Computed values

bare TiN(100) surface, reaction Co(CO)3(NO) → O* + C3CoNO3* at a full inhibitor layer of aniline (bound by aniline → C6H6N* + ½ H2; 4.5 per nm²), less one molecule per cell,, cell footprint 1.78 nm², gas pressure set to 10 Pa
functional: transition-state theory on rev-vdW-DF2//r2SCAN+rVV10
remark: not checked against measurements; from a constrained structure, not a true saddle; the top may be a constrained point on the way into the layer; with estimated vibrations
activation energy for reaction out of the adsorbed state from the Arrhenius equation at 250 °C: 0.15 eV
log10(k/s⁻¹) from the adsorbed state at 250 °C: 9.6
log kb (base 10, backward reaction, s⁻¹) at 250 °C: 2.9
log10 of the probability of reaction per gas-surface collision at 250 °C: -7.7

amorphous SiO2 film surface with an areal OH density of 4.1/nm², reaction [C8H17O3P]H* + Ru(EtCp)2 → [C8H17O3P]Ru(EtCp)* + EtCpH (Ru(EtCp)2 = bis(ethylcyclopentadienyl)ruthenium) at a full inhibitor layer of octylphosphonic acid (bound by OctPO3H2 + OH* → PC8H18O3* + H2O; 4.1 per nm²), less one molecule per cell,, cell footprint 1.45 nm², gas pressure set to 10 Pa
functional: transition-state theory on ωB97M-V//r2SCAN+rVV10
remark: not checked against measurements; a higher saddle may lie on the way; from a constrained structure, not a true saddle; one patch of a glass that a learned potential made; the reference layer relaxed to a lower form; the slab has a lower form; with estimated vibrations
activation energy for reaction out of the adsorbed state from the Arrhenius equation at 250 °C: 3.02 eV
log10(k/s⁻¹) from the adsorbed state at 250 °C: -18.1
log kb (base 10, backward reaction, s⁻¹) at 250 °C: 6.4

clean (110) facet of W, reaction [C7H17NO2Si]H* + Hf(NMe2)4 → [C7H17NO2Si]Hf(NMe2)3* + HNMe2 (Hf(NMe2)4 = tetrakis(dimethylamido)hafnium) at a full inhibitor layer of (3-aminopropyl)triethoxysilane (bound by APTES → SiC7H18NO2* + C2H5O*; 1.3 per nm²), cell footprint 1.48 nm², gas pressure set to 10 Pa
functional: transition-state theory on r2SCAN+rVV10
remark: not checked against measurements; the reference layer relaxed to a lower form; with estimated vibrations
activation energy for reaction out of the adsorbed state from the Arrhenius equation at 250 °C: 0.67 eV
log10 of the prefactor of the reaction from the adsorbed state in s⁻¹ at 250 °C: 8.5
log10(k/s⁻¹) from the adsorbed state at 250 °C: 2.1
log kb (base 10, backward reaction, s⁻¹) at 250 °C: 7.7
activation energy from the local Arrhenius slope for gaseous product desorption at 250 °C: 0.75 eV
lg(A/s⁻¹), desorption of the gaseous product, T = 250 °C: 18.2

amorphous HfO2 film surface with an areal OH density of 6.7/nm², reaction O-H* + HfCl4 → O-HfCl3* + HCl at a full inhibitor layer of dichlorodimethylsilane (bound by SiMe2Cl2 + H* → SiC2H6Cl* + HCl; 3.3 per nm²), cell footprint 1.19 nm², gas pressure set to 10 Pa
functional: transition-state theory on rev-vdW-DF2//r2SCAN+rVV10
remark: not checked against measurements; one patch of a glass that a learned potential made; with estimated vibrations
activation energy for reaction out of the adsorbed state from the Arrhenius equation at 250 °C: 2.06 eV
log10(k/s⁻¹) from the adsorbed state at 250 °C: -6.7
log kb (base 10, backward reaction, s⁻¹) at 250 °C: -0.9
activation energy from the local Arrhenius slope for gaseous product desorption at 250 °C: 0.15 eV
base-10 logarithm of the product desorption rate constant in s⁻¹ at 250 °C: 12.7
log10 of the probability of reaction per gas-surface collision at 250 °C: -19.7

amorphous Al2O3 film surface with an areal OH density of 7.2/nm², reaction O-H* + InCp → O-In* + CpH (InCp = (cyclopentadienyl)indium) at a full inhibitor layer of (dimethylamino)trimethylsilane (bound by SiMe3(NMe2) + H* → SiC3H9* + C2H7N; 2.7 per nm²), less one molecule per cell,, cell footprint 1.11 nm², gas pressure set to 10 Pa
functional: transition-state theory on rev-vdW-DF2//r2SCAN+rVV10
remark: not checked against measurements; one patch of a glass that a learned potential made; the slab has a lower form; with estimated vibrations
activation energy for reaction out of the adsorbed state from the Arrhenius equation at 250 °C: 0.62 eV
log10(k/s⁻¹) from the adsorbed state at 250 °C: 6.4
log kb (base 10, backward reaction, s⁻¹) at 250 °C: 3.2
activation energy from the local Arrhenius slope for gaseous product desorption at 250 °C: 0.42 eV
base-10 logarithm of the product desorption rate constant in s⁻¹ at 250 °C: 12.3
log10 of the probability of reaction per gas-surface collision at 250 °C: -3.4

clean (110) facet of Mo, reaction Mo(CO)6 → Mo(CO)5* + CO* at a full inhibitor layer of octylphosphonic acid (bound by OctPO3H2 → PC8H18O3* + ½ H2; 5.9 per nm²), less one molecule per cell,, cell footprint 1.54 nm², gas pressure set to 10 Pa
functional: transition-state theory on rev-vdW-DF2//r2SCAN+rVV10
remark: not checked against measurements; from a constrained structure, not a true saddle; other bonds change too; the inhibitors move aside, over an unknown barrier; the reference layer relaxed to a lower form; the top may be a constrained point on the way into the layer; with estimated vibrations
activation energy for reaction out of the adsorbed state from the Arrhenius equation at 250 °C: 4.44 eV
log10(k/s⁻¹) from the adsorbed state at 250 °C: -33.8
log10 of the probability of reaction per gas-surface collision at 250 °C: -46.5

bare Ru(0001), reaction Ru(tmm)(CO)3 → C7H5O3Ru* + H* (by C-H scission; Ru(tmm)(CO)3 = tricarbonyl(trimethylenemethane)ruthenium) at a full inhibitor layer of butyltrihydroxysilane (bound by Si(nBu)(OH)3 → SiC4H11O3* + ½ H2; 5.1 per nm²), 1.57 nm² cell, gas at 10 Pa
functional: transition-state theory on r2SCAN+rVV10
remark: not checked against measurements; from a constrained structure, not a true saddle; the inhibitors move aside, over an unknown barrier; with estimated vibrations
activation energy for reaction out of the adsorbed state from the Arrhenius equation at 250 °C: 3.67 eV
log10 of the prefactor of the reaction from the adsorbed state in s⁻¹ at 250 °C: 12.5
log10(k/s⁻¹) from the adsorbed state at 250 °C: -22.9
log10 of the probability of reaction per gas-surface collision at 250 °C: -37.5

(0001) surface of wurtzite CoO bearing 5.7 bridging OH groups per square nanometre, representing cobalt native oxide, reaction O-H* + MoO2Cl2 → O-MoO2Cl* + HCl at a full inhibitor layer of butylphosphonic acid (bound by BuPO3H2 → PC4H10O3* + H*; 2.8 per nm²), cell footprint 1.40 nm², gas pressure set to 10 Pa
functional: transition-state theory on optB88-vdW//r2SCAN+rVV10
remark: not checked against measurements; an unconfirmed saddle; its electronic state is in doubt; this method nearly closes the oxide's gap; with estimated vibrations
activation energy for reaction out of the adsorbed state from the Arrhenius equation at 400 °C: 0.82 eV
log10(k/s⁻¹) from the adsorbed state at 400 °C: 7.1
log10 of the probability of reaction per gas-surface collision at 400 °C: -2.6

Si-OH/Ge-H-terminated Si0.5Ge0.5(100), every dimer having OH on its Si and H on its Ge, on alternate sides of the row, reaction O-H* + MoF6 → O-MoF5* + HF, cell footprint 1.22 nm², gas pressure set to 10 Pa
functional: transition-state theory on optB88-vdW//r2SCAN+rVV10
remark: r2SCAN+rVV10 missed its lab check on sticking probabilities; an electron probably moves on adsorption; one random arrangement of the alloy
activation energy for reaction out of the adsorbed state from the Arrhenius equation at 250 °C: 0.53 eV
log10(k/s⁻¹) from the adsorbed state at 250 °C: 5.9

clean (111) facet of Cu, reaction Cu(dmap)2 → Cu(dmap)* + dmap* (Cu(dmap)2 = bis(1-dimethylamino-2-propoxo)copper), cell footprint 1.48 nm², gas pressure set to 10 Pa
functional: transition-state theory on optB88-vdW//r2SCAN+rVV10
remark: r2SCAN+rVV10 missed its lab check on sticking probabilities; a higher saddle may lie on the way; a lower, reacted state exists
activation energy for reaction out of the adsorbed state from the Arrhenius equation at 250 °C: 0.56 eV
log10(k/s⁻¹) from the adsorbed state at 250 °C: 7.5
log kb (base 10, backward reaction, s⁻¹) at 250 °C: 5.1
base-10 logarithm of the per-site forward rate in s⁻¹ at 250 °C, assuming no reverse reaction: 4.1

NH2- and H-passivated Si(100)-(2×1) with one of each on every dimer and the NH2 groups lined up on a single side of the row, reaction N-H* + HfCl4 → N-HfCl3* + HCl at a full inhibitor layer of butanethiol (bound by BuSH + NH2* → C4H9S* + NH3; 3.4 per nm²), less one molecule per cell,, cell footprint 1.18 nm², gas pressure set to 10 Pa
functional: transition-state theory on r2SCAN+rVV10
remark: not checked against measurements; from a constrained structure, not a true saddle; with estimated vibrations
activation energy for reaction out of the adsorbed state from the Arrhenius equation at 250 °C: 1.55 eV
log10 of the prefactor of the reaction from the adsorbed state in s⁻¹ at 250 °C: 14.3
log10(k/s⁻¹) from the adsorbed state at 250 °C: -0.7
log kb (base 10, backward reaction, s⁻¹) at 250 °C: 10.9
log10 of the probability of reaction per gas-surface collision at 250 °C: -5.4

amorphous Si3N4 film surface with NH2 and NH site densities of 4.3 and 4.3 nm⁻², respectively, reaction N-H* + Hf(NMe2)4 → N-Hf(NMe2)3* + HNMe2 (Hf(NMe2)4 = tetrakis(dimethylamido)hafnium) at a full inhibitor layer of phenol (bound by phenol → C6H5O* + H*; 1.7 per nm²), cell footprint 1.16 nm², gas pressure set to 10 Pa
functional: transition-state theory on rev-vdW-DF2//r2SCAN+rVV10
remark: not checked against measurements; its edge-sharing tetrahedra may be unusually reactive; one patch of a glass that a learned potential made; the slab has a lower form; with estimated vibrations
activation energy for reaction out of the adsorbed state from the Arrhenius equation at 250 °C: 0.84 eV
log10(k/s⁻¹) from the adsorbed state at 250 °C: 2.4
log kb (base 10, backward reaction, s⁻¹) at 250 °C: 11.2
log10 of the probability of reaction per gas-surface collision at 250 °C: -8.3